Computed values

KO3Cl phase II, (11-20) surface plane, 11.4 Å film / DFT (r2SCAN) / mean nearest-neighbor separation: 1.750 Å / slab thickness d between the centres of the outermost atoms: 10.48 Å / closest atom–atom distance: 1.488 Å
SnPS3 in R-3, sheet, 2 layers / PBE0@PBE / calculated energy band gap: 2.9 eV
InGaAl2O6 (indium gallium aluminum oxide) in P-3m1, (10-10) surface plane, 5.5 Å film / PBE+D3(BJ) / E_vac − E_CBM: 4.7 eV
In2GaAl2P5 (indium gallium aluminum phosphide) in Cm, neutral In_Al (site 1 of 2), 30-atom cell / vdW-DF-cx / calculated widest gap in the density of states around EF: 1.506 eV / calculated ε(lowest unoccupied) − ε(highest occupied): 1.506 eV
Ti4S2Se3Te3 in P3m1, Sb substituting for Te (site 3 of 3), 1 in 9 / DFT (LDA) (remark: doubtful: it includes the strain energy of another functional's geometry) / energy of substitution: 0.8 eV
TiCu, (100) film, about 8 Å thick, with Al for the outermost Cu / DFT (PBE) / E_vac − EF: 3.8 eV
BaGaAu4 in P6/mmm / DFT (LDA) / average volume per atom: 22 Å³/atom
Sr2ZrTiO6 (strontium zirconium titanium oxide) in Fm-3m / DFT (PBE) / K0: 162 GPa
Sc2TaNbO8 (scandium tantalum niobium oxide) in P2 / DFT (PBE) / formation energy per atom: -3.2 eV per atom
GeSi7 in P3m1, neutral V_Si (site 3 of 7), 32-atom cell / DFT (r2SCAN) (remark: doubtful: the cell, or its vacuum, may be too small for this result) / mean outward relaxation of the nearest neighbours around the defect: 0.389 Å / displacement d_max of the most displaced host atom: 0.667 Å
Pt5S2Se8 in P-3m1 / GFN1-xTB (tight binding) / electronic density of states near the Fermi level (within about 0.4 eV): 0.335 states/eV per atom
Pb2SSe in P4/mmm, (110) surface plane, 12.2 Å film / HSE06@PBE / ionization energy: 4.8 eV
manganese aluminum in P4/mmm / DFT (LDA) / net magnetization: 1.2 μB/atom
wurtzite gallium arsenide in P63mc, (11-20) surface plane, 10.0 Å film / HSE06@PBE / calculated energy band gap: 1.8 eV [observed: bulk GaAs (sphalerite, F-43m): band gap = 1.43 eV (at Γ)]
9R lithium, neutral V_Li (site 1 of 2), 48-atom cell / LAK / electronic density of states near the Fermi level (within about 0.4 eV): 0.410 states/eV per atom
YMnAs2 (yttrium manganese arsenide) in P4/nmm, (100) surface plane, 7.7 Å film / DFT (PBE) / surface energy: 1.2 J/m2